First-principles data

compound; symmetry; functional; remark; energy of mixing from BaCuTe2 and PbCuTe2 in the P4/nmm structure [meV/atom]
Ba3PbCu4Te8; I4mm, tetragonal; PBEsol; doubtful: the cell and its end members may not have kept one structure; -3.861